Calculated properties

r²SCAN+D3(BJ) predicts that InAl3N4 in Amm2 has an alloy formation enthalpy from the P42/mnm parent compounds AlN and InN of 79.47 meV per atom.